Cu2TaNbO6 in C2/m
functional: r²SCAN+U
volume: 13.8 Å³/atom

NaLi2Ga in Fm-3m, No. 225
functional: r2SCAN
volume: 19.1 Å³/atom

Tl2Ca2Pb2Mg3Ge4S16 in I-42d
functional: HSE06
theoretical minimum direct band gap: 3.22 eV
mass density: 4.21 g/cm³
energy relative to competing phases: 36 meV atom⁻¹

Ga2Te5 in P4/mcc
functional: r²SCAN+rVV10
enthalpy of formation: -0.21 eV atom⁻¹

SrRh2P2 in I4/mmm, No. 139
functional: r2SCAN
mass density: 6.40 g/cm³
E_coh: 4.94 eV atom⁻¹
DOS(EF): 0.561 per eV per atom

ScBeSi in P63/mmc, No. 194
functional: r2SCAN
enthalpy of formation: -0.63 eV atom⁻¹

MnV2O6 in Pbcn, No. 60
functional: r²SCAN+U with the gap of HSE06, with independent particles
imaginary refractive index k of the film at 193 nm: 1.35
n (film, λ = 193 nm): 1.98

NaTh2Si6N11 in P4bm, (111) surface
functional: r2SCAN
surface formation energy: 1.78 J/m²

GeNbCl5F3 in P-1
functional: G0W0 from r²SCAN
offset of the lowest direct bandgap above the fundamental bandgap in one-shot GW before excitonic corrections: 0.00 eV

CaPt3O6 in C2/m, No. 12
functional: r2SCAN
enthalpy of formation: -0.99 eV atom⁻¹

Ag2CuPO4 in P1, No. 1
functional: r²SCAN+rVV10
bulk modulus: 86 GPa

NbMo2Ga in P42/mmc, No. 131
functional: r2SCAN
middle principal plasma frequency normalised by the highest: 0.85
solar absorptance αs (flat surface): 38 %
daylight transmittance at a film thickness of 10 nm: 16 %
localized surface plasmon resonance quality factor −ε1/ε2 at 633 nm: 0.00
reflectance at 633 nm: 56 %
reflectance difference between polarizations at 633 nm: 1 points

W4FeB4 in Immm, No. 71
functional: r2SCAN
G-modulus: 200 GPa
Young's modulus of elasticity: 497 GPa

Ag2AuGe2Si3P6 in I-42m, temperature: 900, bands: hse06, carriers: holes, doping: 19
functional: strained cells' levels (r²SCAN, without spin-orbit coupling)
valence-band deformation potential: 2.6 eV

AgTcO4 in I41/amd, No. 141
functional: r²SCAN+rVV10
net magnetic moment μ: 0.00 μ_B/atom

AlSb in Pm-3n, No. 223, carriers: holes, per-atom: 0.1
functional: r2SCAN
remark: the doped crystal may be unstable
r2SCAN Tc for p-type doping of 0.1 holes per atom: 1.3 K
r2SCAN-based critical temperature for superconductivity in anisotropic theory under p-type doping of 0.1 holes per atom: 1.3 K
r2SCAN electron-phonon coupling constant λ at a doping of 0.1 holes per atom: 0.55
logarithmic average frequency of the Eliashberg function α²F(ω) from r2SCAN with 0.1 doped holes per atom: 8.7 meV